Relaxed structures from a DFT study of interstitial O near the interface of SiO2 on Si(111)

They can include metastable forms and reference structures, such as a clean host or a free molecule. Learned potentials proposed many of the starting structures, and made any amorphous part.

A periodic cell (H6O86Si182, charge -1, net moment 1 μB), relaxed in r2SCAN:
274
Lattice="11.5491 0 0 0 13.3358 0 -0.2515 0.7446 30.4363" pbc="T T T"
Si 7.591 0.279 0.539
Si 9.479 3.6 0.511
Si 9.639 10.325 0.635
Si 5.691 10.394 0.611
Si 11.491 0.293 0.667
Si 3.788 0.434 0.741
Si 0.029 6.86 0.726
Si 3.733 6.899 0.73
Si 1.877 10.297 0.673
Si 1.941 3.489 0.761
Si 5.673 3.622 0.835
Si 7.606 6.837 0.816
Si 7.649 9.18 1.293
Si 7.635 2.482 1.445
Si 11.444 2.528 1.409
Si 11.526 9.138 1.439
Si 3.816 9.174 1.402
Si 1.89 12.534 1.439
Si 9.545 12.542 1.423
Si 9.608 5.788 1.465
Si 5.703 12.572 1.475
Si 1.898 5.733 1.565
Si 5.661 5.833 1.606
Si 3.823 2.528 1.761
Si 7.64 9.178 3.702
Si 7.643 2.498 3.807
Si 11.466 2.511 3.789
Si 9.584 5.811 3.82
Si 3.802 9.17 3.776
Si 11.495 9.153 3.795
Si 1.871 12.511 3.801
Si 5.7 12.523 3.824
Si 9.557 12.516 3.781
Si 1.87 5.793 3.897
Si 5.689 5.846 3.925
Si 3.792 2.506 4.043
Si 1.824 1.382 4.648
Si 9.561 1.392 4.612
Si 7.647 4.723 4.615
Si 1.879 8.052 4.592
Si 5.731 8.094 4.611
Si 9.552 8.059 4.568
Si 3.786 11.39 4.608
Si 7.638 11.387 4.566
Si 11.485 11.392 4.572
Si 5.747 1.382 4.676
Si 3.789 4.738 4.744
Si 11.484 4.704 4.654
Si 1.87 8.056 6.947
Si 9.557 8.06 6.943
Si 7.639 11.385 6.934
Si 11.478 11.393 6.935
Si 1.834 1.38 7.003
Si 5.73 1.381 7.012
Si 9.558 1.394 6.97
Si 7.647 4.734 6.966
Si 11.485 4.717 6.996
Si 5.724 8.082 6.974
Si 3.782 11.39 6.97
Si 3.788 4.734 7.06
Si -0.061 6.953 7.744
Si 1.844 10.274 7.734
Si 9.561 10.283 7.743
Si 3.782 0.279 7.772
Si 7.648 0.261 7.763
Si 11.46 0.265 7.778
Si 1.854 3.607 7.792
Si 5.735 3.616 7.766
Si 9.555 3.618 7.767
Si 3.794 6.97 7.775
Si 7.639 6.956 7.772
Si 5.717 10.299 7.768
Si 3.781 0.284 10.136
Si 7.635 0.267 10.113
Si 11.454 0.271 10.133
Si 1.859 3.613 10.136
Si 5.74 3.619 10.102
Si 9.555 3.63 10.114
Si -0.054 6.95 10.107
Si 3.788 6.955 10.123
Si 7.64 6.956 10.142
Si 1.833 10.264 10.085
Si 5.715 10.297 10.128
Si 9.561 10.29 10.109
Si -0.085 2.509 10.889
Si 3.814 2.533 10.887
Si 7.649 2.49 10.891
Si 1.867 5.835 10.922
Si 5.704 5.828 10.912
Si 9.578 5.854 10.92
Si -0.087 9.158 10.924
Si 3.771 9.184 10.869
Si 7.646 9.188 10.917
Si 1.839 12.479 10.865
Si 5.71 12.515 10.936
Si 9.53 12.5 10.949
Si -0.08 2.515 13.228
Si 7.659 2.494 13.235
Si 3.832 2.561 13.233
Si 3.76 9.18 13.204
Si 1.823 12.462 13.201
Si 1.875 5.83 13.29
Si 5.696 5.816 13.27
Si 9.599 5.858 13.284
Si -0.107 9.146 13.296
Si 7.651 9.191 13.277
Si 5.702 12.526 13.303
Si 9.499 12.515 13.319
Si 1.892 1.389 13.8
Si 5.698 8.071 13.924
Si 7.668 4.722 13.965
Si 1.859 8.061 14.038
Si 3.757 11.388 14.006
Si 11.421 11.381 14.032
Si 5.728 1.439 14.065
Si 9.568 1.42 14.102
Si -0.04 4.709 14.095
Si 3.777 4.745 14.188
Si 9.518 8.052 14.178
Si 7.586 11.384 14.173
Si 1.927 1.347 16.069
Si 5.69 8.068 16.229
Si 7.7 4.702 16.284
Si 3.713 11.381 16.343
Si 5.73 1.466 16.423
Si 1.857 8.071 16.385
Si 11.341 11.372 16.375
Si 9.587 1.453 16.483
Si 0.012 4.694 16.469
Si 3.775 4.748 16.631
Si 9.491 8.004 16.596
Si 7.527 11.367 16.581
Si 0.036 13.629 16.963
Si 3.797 13.618 17.008
Si 1.738 10.312 17.085
Si 1.88 3.388 17.199
Si 5.812 3.713 17.234
Si -0.026 6.937 17.206
Si 7.455 6.852 17.164
Si 5.531 10.191 17.219
Si 7.631 13.664 17.193
Si 9.601 3.712 17.302
Si 3.831 7.081 17.251
Si 9.461 10.25 17.364
H 3.718 13.649 18.484
O 0.46 13.719 18.533
O 1.802 2.747 18.726
O 6.908 6.59 18.708
O 1.595 10.346 18.707
O 7.558 0.521 18.812
O 6.123 4.019 18.83
O 4.083 7.498 18.836
O 5.194 9.906 18.815
O 9.634 3.951 18.936
O 9.476 10.245 19.014
Si 1.246 1.421 19.515
Si 0.173 6.851 19.544
Si 6.527 5.342 19.714
Si 4.507 8.771 19.789
H 1.21 5.868 19.938
O 10.252 6.314 20.045
O 0.59 8.327 20.103
Si 1.592 9.609 20.146
O 2.352 13.796 20.21
Si 9.479 4.889 20.279
Si 8.039 13.438 20.291
O 7.874 11.827 20.413
O 0.109 1.919 20.525
O 7.896 5.088 20.53
O 3.126 9.241 20.474
Si 8.856 10.535 20.498
O 9.566 13.832 20.526
O 5.281 5.682 20.667
O 5.535 8.52 20.996
O 8.01 9.275 21.03
O 1.104 10.681 21.222
O 4.648 0.9 21.342
O 7.211 0.96 21.347
Si 10.768 0.977 21.483
O 10.051 10.823 21.526
Si 3.054 0.934 21.605
O 10.074 4.223 21.592
O 2.375 2.336 21.836
Si 6.764 8.871 21.996
O -0.029 12.967 21.954
Si -0.077 11.36 22.07
O 3.794 4.108 22.219
Si 4.726 5.391 22.191
Si 5.932 0.735 22.295
H 0.717 5.9 22.608
O 10.413 1.918 22.744
Si 10.815 3.507 22.848
O 0.811 3.863 22.777
O 3.877 6.646 22.829
O 1.223 6.709 22.762
O 7.129 7.581 22.881
O 6.026 12.572 22.851
O 2.764 13.364 22.931
O 6.114 5.164 23.011
O 6.457 10.058 23.038
Si 2.456 3.507 23.092
O 5.937 1.786 23.491
O 0.101 10.931 23.599
Si 2.506 6.351 23.716
Si 6.855 6.319 23.853
Si 6.203 11.39 23.907
O 10.227 4.078 24.244
O 2.525 4.827 24.187
Si 2.414 0.784 24.35
O 2.693 2.355 24.288
O 8.275 5.848 24.464
O 7.764 3.311 24.589
O 0.859 13.853 24.702
O 4.855 11.232 24.761
H 9.958 13.246 24.844
Si 6.481 2.372 24.886
O 7.413 11.715 24.943
Si 8.844 4.421 24.994
O 2.378 7.289 25.046
Si 0.776 10.694 25.037
O 5.828 6.637 25.068
O 2.363 10.954 25.057
O 0.553 9.162 25.446
O 5.255 3.229 25.523
O 3.355 13.377 25.459
Si 3.619 11.79 25.615
Si 11.211 13.246 25.597
O 6.925 1.271 25.944
Si 1.434 7.998 26.124
O 0.081 11.736 26.06
O 9.087 4.526 26.601
Si 7.578 11.676 26.56
Si 5.816 6.451 26.66
O 9.011 10.948 26.847
O 11.026 0.779 26.934
O 0.329 7.091 26.928
Si 5.238 3.513 27.111
O 7.047 7.383 27.131
O 6.407 10.692 27.12
O 4.407 6.969 27.231
O 3.909 11.512 27.195
O 5.992 4.959 27.256
O 2.379 8.602 27.312
O 7.543 12.975 27.477
Si 7.244 1.28 27.651
O 8.621 2.187 27.692
O 3.735 3.594 27.709
O 1.651 1.972 27.831
O 5.993 2.372 27.948
Si 9.369 3.577 27.882
Si 0.066 1.759 28.04
O 10.951 3.228 27.985
O 10.764 9.293 27.983
Si 5.088 10.779 28.019
O 9.469 6.997 28.096
Si 10.94 7.675 28.103
Si 3.668 8.069 28.114
Si 9.449 10.213 28.197
Si 8.009 7.644 28.362
O 4.661 9.285 28.446
Si 2.747 2.794 28.677
O 8.25 9.214 28.669
O 9.032 4.32 29.315
O 7.269 0.96 29.404
O 9.634 11.228 29.448
O 5.351 11.505 29.447
O -0.226 1.055 29.477
O 3.497 1.673 29.609
O 1.992 3.909 29.614
O 0.046 7.387 29.557
O 3.281 7.435 29.554
H 1.611 11.042 29.618
O 7.257 7.092 29.68
H 5.269 4.406 29.798

A periodic cell (H6O86Si182), relaxed in r2SCAN:
274
Lattice="11.5491 0 0 0 13.3358 0 -0.2515 0.7446 30.4363" pbc="T T T"
Si 9.557 3.577 0.64
Si 7.577 0.129 0.676
Si 11.503 0.222 0.696
Si 2.005 3.416 0.711
Si 0.042 6.85 0.727
Si 3.768 6.883 0.715
Si 1.873 10.241 0.713
Si 9.618 10.244 0.659
Si 5.623 10.302 0.669
Si 3.817 0.351 0.786
Si 5.699 3.563 0.823
Si 7.629 6.81 0.852
Si 7.613 9.136 1.318
Si 7.651 2.402 1.411
Si 11.505 2.459 1.421
Si 1.913 5.676 1.476
Si 9.622 5.774 1.51
Si 3.773 9.107 1.491
Si 11.509 9.096 1.471
Si 1.893 12.475 1.464
Si 9.562 12.452 1.454
Si 5.669 5.78 1.582
Si 5.668 12.462 1.561
Si 3.845 2.463 1.755
Si 7.628 9.13 3.731
Si 7.648 2.43 3.796
Si 11.495 2.455 3.805
Si 1.883 5.739 3.842
Si 3.786 9.113 3.845
Si 11.487 9.109 3.826
Si 1.871 12.46 3.83
Si 9.559 12.456 3.815
Si 5.692 5.789 3.913
Si 9.595 5.775 3.857
Si 5.691 12.455 3.899
Si 3.803 2.455 4.045
Si 9.569 1.34 4.604
Si 7.645 4.663 4.6
Si 11.5 4.658 4.643
Si 1.859 7.983 4.601
Si 5.723 8.03 4.622
Si 9.541 8.018 4.593
Si 7.636 11.33 4.601
Si 11.484 11.341 4.599
Si 1.838 1.33 4.666
Si 5.747 1.332 4.689
Si 3.785 4.688 4.729
Si 3.766 11.333 4.655
Si 1.838 1.336 7.022
Si 5.729 1.338 7.028
Si 9.558 1.347 6.968
Si -0.059 4.675 6.992
Si 7.642 4.681 6.961
Si 1.857 8.002 6.959
Si 5.716 8.03 6.982
Si 9.547 8.021 6.965
Si 3.77 11.343 7.009
Si 7.637 11.336 6.966
Si 11.474 11.347 6.961
Si 3.783 4.689 7.055
Si 3.78 0.236 7.792
Si 7.646 0.217 7.771
Si 11.456 0.222 7.785
Si 1.85 3.565 7.796
Si 5.727 3.573 7.773
Si 9.554 3.57 7.754
Si 3.784 6.921 7.777
Si 7.628 6.905 7.77
Si 11.477 6.908 7.753
Si 1.833 10.221 7.755
Si 5.708 10.246 7.778
Si 9.556 10.238 7.771
Si 1.847 3.577 10.141
Si 5.731 3.58 10.116
Si 9.55 3.585 10.104
Si -0.065 6.917 10.116
Si 3.778 6.915 10.126
Si 7.623 6.918 10.138
Si 1.823 10.224 10.108
Si 5.703 10.252 10.135
Si 9.553 10.251 10.137
Si 7.629 13.563 10.123
Si 11.445 13.567 10.143
Si 3.774 13.582 10.156
Si 7.645 2.449 10.895
Si 3.796 2.498 10.893
Si 11.454 2.467 10.893
Si 1.855 5.801 10.92
Si 5.691 5.792 10.916
Si 9.56 5.811 10.891
Si 3.76 9.14 10.883
Si 7.631 9.149 10.924
Si 1.828 12.444 10.88
Si 5.704 12.468 10.939
Si 11.454 9.123 10.951
Si 9.521 12.464 10.966
Si -0.094 2.478 13.237
Si 3.807 2.534 13.238
Si 7.657 2.453 13.245
Si 9.572 5.824 13.24
Si 3.747 9.144 13.223
Si 1.811 12.439 13.222
Si 1.86 5.807 13.284
Si 5.682 5.789 13.275
Si 11.436 9.125 13.328
Si 7.631 9.165 13.287
Si 5.694 12.478 13.305
Si 9.487 12.483 13.338
Si 1.875 1.364 13.844
Si 7.655 4.686 13.949
Si 5.685 8.039 13.947
Si 5.705 1.396 14.023
Si -0.072 4.691 14.042
Si 3.742 11.354 14.014
Si 9.564 1.38 14.134
Si 1.848 8.027 14.063
Si 9.497 8.007 14.141
Si 11.41 11.369 14.064
Si 3.758 4.723 14.181
Si 7.577 11.353 14.203
Si 1.913 1.354 16.127
Si 7.681 4.659 16.266
Si 5.675 8.052 16.26
Si 5.694 1.418 16.364
Si -0.05 4.705 16.395
Si 1.848 8.035 16.42
Si 3.693 11.352 16.354
Si 11.342 11.376 16.418
Si 9.595 1.41 16.534
Si 9.454 7.952 16.538
Si 3.757 4.743 16.623
Si 7.529 11.348 16.631
Si 3.778 13.586 17.029
Si 1.717 10.28 17.093
Si 0.064 13.627 17.085
Si 1.804 3.462 17.151
Si 5.777 3.647 17.159
Si 7.427 6.798 17.162
Si -0.073 6.918 17.187
Si 5.518 10.182 17.238
Si 7.587 13.667 17.187
Si 9.589 3.673 17.286
Si 3.83 7.062 17.294
Si 9.47 10.17 17.326
H 3.735 13.605 18.509
O 0.576 0.457 18.659
O 1.544 3.007 18.734
O 6.897 6.479 18.716
O 1.523 10.334 18.72
O 7.396 0.609 18.808
O 6.105 3.883 18.77
O 5.148 9.915 18.844
O 9.682 3.884 18.934
O 4.123 7.466 18.893
O 9.552 9.955 18.977
Si 0.101 6.805 19.52
Si 1.226 1.645 19.554
Si 6.513 5.189 19.651
Si 4.452 8.789 19.806
H 1.157 5.842 19.909
O 7.98 11.73 20.011
O 10.197 6.251 20.077
O 0.5 8.285 20.106
Si 1.508 9.56 20.131
Si 8.037 13.332 20.143
O 2.574 1.122 20.279
Si 9.455 4.807 20.266
O 9.562 13.821 20.303
Si 8.872 10.431 20.366
O 7.858 4.904 20.5
O 3.037 9.188 20.464
O 5.232 5.421 20.629
O 0.147 1.934 20.717
O 7.89 9.342 21.036
O 5.421 8.659 21.106
O 1.048 10.619 21.244
Si 10.661 0.898 21.406
O 7.248 13.806 21.438
O 4.823 1.44 21.537
O 9.985 10.773 21.469
O 10.036 4.162 21.616
Si 3.224 1.506 21.699
O -0.124 12.909 21.904
Si 6.574 9.394 21.982
Si -0.159 11.303 22.039
O 2.775 3.006 22.13
Si 5.111 5.662 22.224
Si 6.112 1.018 22.404
O 6.253 10.916 22.468
O 10.034 1.738 22.644
O 6.522 6.364 22.552
O 1.256 6.847 22.601
O 3.826 6.55 22.686
Si 10.439 3.294 22.903
O 2.716 13.817 22.856
H 0.44 7.162 22.998
O 5.102 4.293 23.088
O 6.719 2.263 23.223
O 0.45 3.426 23.187
O 6.814 8.698 23.431
Si 2.01 3.428 23.503
O 5.699 13.235 23.473
Si 2.469 6.403 23.582
O -0.025 10.887 23.581
Si 6.934 7.156 23.879
Si 6.064 11.722 23.865
O 2.421 4.865 24.05
Si 6.071 3.464 24.066
O 8.561 6.919 24.111
O 9.755 3.82 24.259
Si 2.293 0.757 24.405
O 7.282 4.363 24.634
O 0.76 13.659 24.619
O 2.386 2.35 24.652
O 4.826 11.16 24.731
O 7.371 11.741 24.842
O 2.312 10.896 24.926
H 9.876 13.128 24.901
O 5.877 6.717 25.021
O 2.348 7.212 24.986
Si 0.724 10.623 24.978
Si 8.757 4.607 25.217
O 5.206 2.919 25.321
O 8.974 6.244 25.328
O 0.556 9.072 25.341
O 3.283 13.286 25.392
Si 3.552 11.697 25.564
Si 11.148 13.121 25.617
Si 1.451 7.965 26.099
O 0.061 11.621 26.066
Si 7.572 11.922 26.443
Si 5.774 6.354 26.601
O 8.949 4.217 26.759
O 11.027 0.715 26.919
Si 5.256 3.304 26.895
O 0.346 7.11 26.943
O 8.966 11.221 26.882
O 7.569 13.482 26.883
O 5.886 4.794 26.983
O 3.792 11.436 27.147
O 4.359 6.825 27.191
O 7.015 7.179 27.167
O 2.454 8.599 27.206
O 6.387 11.187 27.231
O 3.81 3.267 27.592
O 6.197 2.255 27.664
O 10.66 9.337 27.824
O 1.693 1.78 27.866
O 11.042 3.137 27.992
Si 3.753 8.067 28.013
Si 5.032 10.82 27.993
Si 7.38 1.244 28.055
Si 0.104 1.634 28.073
Si 9.475 3.509 28.102
O 9.466 7.01 28.088
Si 10.911 7.738 28.074
O 4.875 9.218 28.068
Si 9.356 10.258 28.12
O 8.729 2.091 28.25
Si 7.989 7.627 28.333
O 8.123 9.237 28.395
Si 2.82 2.607 28.676
O 9.221 4.407 29.419
O -0.24 0.94 29.488
O 0.02 7.536 29.529
O 3.392 7.6 29.506
O 9.54 11.149 29.452
O 5.095 11.367 29.504
O 7.093 13.907 29.494
O 3.6 1.528 29.617
O 2.107 3.785 29.559
O 7.294 7.144 29.692
H 1.63 10.968 29.656
H 5.286 4.324 29.777

A periodic cell (H6O86Si182), relaxed in HSE06:
274
Lattice="11.5491 0 0 0 13.3358 0 -0.2515 0.7446 30.4363" pbc="T T T"
Si 9.55 3.608 0.59
Si 7.611 0.19 0.661
Si 11.458 0.26 0.699
Si 1.985 3.442 0.729
Si 0.032 6.882 0.732
Si 1.861 10.269 0.735
Si 5.612 10.323 0.682
Si 9.592 10.251 0.677
Si 3.799 0.382 0.789
Si 5.688 3.592 0.836
Si 3.755 6.935 0.755
Si 7.631 6.846 0.87
Si 7.653 2.449 1.415
Si 11.482 2.492 1.43
Si 7.595 9.161 1.359
Si 1.867 12.511 1.449
Si 1.902 5.705 1.484
Si 9.619 5.793 1.506
Si 11.498 9.123 1.486
Si 3.761 9.151 1.535
Si 5.68 12.505 1.516
Si 9.549 12.464 1.478
Si 5.665 5.812 1.585
Si 3.834 2.49 1.761
Si 7.65 2.459 3.798
Si 11.482 2.481 3.811
Si 1.876 5.761 3.848
Si 7.62 9.15 3.759
Si 11.481 9.128 3.837
Si 1.857 12.488 3.819
Si 9.552 12.47 3.832
Si 5.687 5.812 3.916
Si 9.592 5.79 3.855
Si 3.78 9.144 3.876
Si 5.695 12.483 3.867
Si 3.797 2.476 4.049
Si 9.563 1.359 4.611
Si 7.643 4.686 4.603
Si 1.853 8.002 4.611
Si 5.716 8.048 4.638
Si 9.538 8.031 4.597
Si 3.765 11.372 4.645
Si 7.625 11.353 4.609
Si 11.481 11.361 4.605
Si 1.829 1.352 4.664
Si 5.746 1.352 4.679
Si 3.781 4.709 4.729
Si 11.496 4.679 4.652
Si 1.835 1.349 7.019
Si 5.729 1.349 7.02
Si 9.556 1.359 6.972
Si 7.642 4.695 6.961
Si 11.489 4.688 6.998
Si 1.855 8.013 6.965
Si 5.715 8.042 6.993
Si 9.547 8.03 6.967
Si 3.771 11.366 7
Si 7.632 11.351 6.97
Si 11.475 11.36 6.963
Si 3.783 4.702 7.054
Si 1.837 10.235 7.749
Si 7.645 0.23 7.775
Si 11.457 0.233 7.785
Si 3.779 0.251 7.79
Si 1.851 3.576 7.794
Si 5.728 3.582 7.765
Si 9.553 3.582 7.754
Si 3.783 6.931 7.781
Si 7.629 6.915 7.772
Si 11.476 6.919 7.758
Si 9.556 10.249 7.765
Si 5.704 10.261 7.779
Si 1.853 3.58 10.138
Si 5.736 3.582 10.106
Si 9.552 3.589 10.102
Si -0.063 6.921 10.118
Si 3.782 6.918 10.126
Si 7.628 6.921 10.136
Si 1.829 10.229 10.101
Si 5.705 10.258 10.135
Si 9.558 10.255 10.129
Si 7.631 13.566 10.125
Si 11.45 13.569 10.139
Si 3.777 0.251 10.153
Si -0.091 2.469 10.883
Si 3.804 2.5 10.886
Si 7.649 2.452 10.893
Si 1.859 5.804 10.915
Si 5.697 5.792 10.908
Si 9.563 5.813 10.891
Si -0.088 9.128 10.944
Si 3.763 9.143 10.879
Si 7.636 9.152 10.913
Si 1.833 12.445 10.878
Si 5.705 12.474 10.94
Si 9.527 12.465 10.96
Si 7.665 2.447 13.241
Si -0.086 2.47 13.223
Si 3.821 2.529 13.228
Si 9.578 5.818 13.239
Si 3.753 9.139 13.216
Si 1.817 12.429 13.22
Si 1.866 5.802 13.275
Si 5.693 5.78 13.263
Si -0.103 9.121 13.321
Si 7.641 9.158 13.272
Si 5.697 12.477 13.306
Si 9.497 12.475 13.33
Si 1.886 1.358 13.819
Si 7.663 4.678 13.95
Si 5.695 8.031 13.925
Si 5.716 1.395 14.032
Si -0.064 4.681 14.028
Si 3.749 11.346 14.016
Si 9.575 1.37 14.122
Si 1.856 8.02 14.058
Si 9.51 8.003 14.132
Si 11.416 11.359 14.07
Si 3.767 4.717 14.161
Si 7.585 11.345 14.182
Si 1.934 1.339 16.097
Si 5.693 8.034 16.233
Si 7.697 4.644 16.269
Si 5.715 1.415 16.378
Si -0.036 4.679 16.377
Si 1.858 8.017 16.414
Si 3.701 11.334 16.357
Si 11.346 11.354 16.43
Si 9.615 1.386 16.516
Si 9.474 7.942 16.526
Si 3.771 4.731 16.591
Si 7.534 11.328 16.598
Si 3.794 13.574 17.012
Si 1.829 3.444 17.124
Si 7.452 6.792 17.142
Si 1.724 10.257 17.101
Si 0.094 13.61 17.063
Si 5.786 3.655 17.17
Si -0.062 6.886 17.174
Si 5.534 10.157 17.219
Si 7.609 13.638 17.173
Si 9.607 3.643 17.272
Si 3.853 7.043 17.268
Si 9.458 10.153 17.334
H 3.728 13.603 18.49
O 0.641 13.776 18.622
O 1.595 2.987 18.707
O 6.943 6.502 18.704
O 1.534 10.292 18.728
O 7.436 0.538 18.796
O 6.074 3.942 18.78
O 5.202 9.87 18.826
O 9.705 3.829 18.919
O 4.176 7.427 18.863
O 9.469 9.929 18.982
Si 1.284 1.625 19.524
Si 0.171 6.726 19.498
Si 6.557 5.227 19.652
H 1.268 5.789 19.83
Si 4.509 8.742 19.785
O 10.317 6.129 20.121
O 0.559 8.207 20.073
Si 1.557 9.486 20.121
O 7.961 11.7 20.116
Si 8.058 13.304 20.156
O 2.624 1.122 20.273
Si 9.498 4.727 20.268
O 9.599 13.746 20.279
O 3.091 9.136 20.425
Si 8.863 10.396 20.409
O 7.91 4.913 20.463
O 0.181 1.89 20.669
O 5.348 5.5 20.702
O 5.467 8.617 21.095
O 7.923 9.312 21.146
Si 10.737 0.809 21.344
O 1.104 10.494 21.276
O 7.278 0.547 21.411
O 10.043 10.718 21.44
O 4.841 1.476 21.577
O 9.968 4.012 21.622
Si 3.24 1.514 21.708
O -0.014 12.826 21.788
Si 6.567 9.357 22.034
Si -0.101 11.235 22.011
O 2.758 3.005 22.122
Si 5.228 5.663 22.303
Si 6.144 1.035 22.411
O 6.231 10.88 22.49
O 10.143 1.59 22.624
O 1.399 6.9 22.567
O 6.663 6.289 22.728
O 3.95 6.557 22.77
Si 10.441 3.16 22.895
H 0.539 7.12 22.927
O 2.716 13.83 22.86
O 5.159 4.263 23.102
O 0.429 3.472 23.172
O 6.752 2.243 23.283
O 5.729 13.218 23.436
Si 1.991 3.44 23.486
O 6.708 8.68 23.507
Si 2.549 6.412 23.595
O -0.006 10.89 23.57
Si 6.06 11.714 23.869
O 2.436 4.868 24.021
Si 6.873 7.173 24.045
Si 6.086 3.435 24.122
O 9.695 3.513 24.278
O 9.221 6.011 24.328
Si 2.274 0.768 24.403
O 2.339 2.361 24.639
O 0.748 13.655 24.628
O 8.377 7.087 24.742
O 4.817 11.194 24.746
O 7.267 4.319 24.776
O 7.363 11.734 24.846
O 2.312 10.921 24.938
H 9.865 13.12 24.882
O 2.36 7.186 25.011
Si 0.731 10.625 24.971
Si 8.824 4.582 25.073
O 5.72 6.729 25.101
O 5.153 2.885 25.32
O 0.583 9.071 25.322
O 3.269 13.313 25.395
Si 3.544 11.728 25.576
Si 11.128 13.11 25.612
Si 1.459 7.965 26.098
O 0.045 11.61 26.051
Si 7.555 11.954 26.442
O 9.121 4.572 26.654
Si 5.698 6.295 26.668
O 7.532 13.517 26.85
O 10.985 0.686 26.925
Si 5.134 3.252 26.897
O 8.951 11.278 26.901
O 5.781 4.728 27.018
O 0.339 7.139 26.951
O 7.002 7.03 27.211
O 2.453 8.603 27.205
O 6.374 11.231 27.24
O 3.784 11.469 27.158
O 4.328 6.786 27.333
O 3.67 3.258 27.552
O 5.986 2.152 27.696
O 10.636 9.366 27.818
O 1.602 1.753 27.946
O 8.558 2.342 27.873
O 10.983 3.154 27.9
Si 7.333 1.324 27.972
Si 9.455 3.667 27.956
Si 3.737 8.096 28.043
O 4.875 9.231 28.013
Si 5.024 10.833 27.987
Si 0.007 1.647 28.069
O 9.464 7.04 28.069
Si 10.901 7.774 28.072
Si 9.315 10.263 28.101
Si 7.976 7.621 28.31
O 8.076 9.23 28.272
Si 2.739 2.616 28.694
O 9.213 4.42 29.368
O 11.129 1.018 29.492
O -0.008 7.578 29.535
O 9.47 11.1 29.47
O 5.089 11.339 29.511
O 7.285 14.048 29.462
O 3.559 1.567 29.627
O 2.056 3.809 29.576
O 3.36 7.731 29.556
O 7.32 7.212 29.709
H 1.631 10.975 29.68
H 5.28 4.347 29.791
